Calculated properties

Q: What does PBEsol give for Fe5B2Si in I4/mcm (remark: doubtful: it includes the strain energy of another functional's geometry)?
A: The heat of formation is -0.40 eV atom⁻¹.

Q: What does PBE give for AlGaIn2Se6 in R3 (+2% [0001] uniaxial strain)?
A: The atomic volume is 24.4 Å3/atom.

Q: What does SCAN give for anatase HfO2 in I41/amd?
A: The conduction-band effective mass is 0.60 m_e.

Task: estimate the r2SCAN result for Ti2Pb3O7 in I4/mmm.
Answer: theoretical density 8.628 g cm⁻³, average nearest-neighbor distance 2.129 Å, lattice constant a 3.922 Å, c 20.75 Å and mean distance d_avg of the 6 nearest atoms from the Ti site 1.966 Å

Q: What does SevenNet-l3i5 (machine-learned potential) give for In2AuPtGe2 in R-3m?
A: The atomic volume is 22.2 Å3/atom.

Task: estimate the r2SCAN+rVV10 result for Sr2BiNbO6 in P4/mmm (remark: doubtful: it includes the strain energy of another functional's geometry).
Answer: heat of formation -2.55 eV atom⁻¹

Task: estimate the PET-OMat-S (machine-learned potential) result for InAlPAs in Pmn21.
Answer: lowest zone-center optical phonon frequency (negative if imaginary) 38.92 cm⁻¹

Q: What does PET-MAD-S 1.6 (machine-learned potential) give for AlGa2InSe6 in R3 (+1.6% (0001) biaxial strain, out-of-plane dimension fixed)?
A: The E_strained − E_unstrained is 6.077 meV/atom and the average in-plane stress (σ_xx + σ_yy)/2 (tensile > 0) is 2.643 GPa.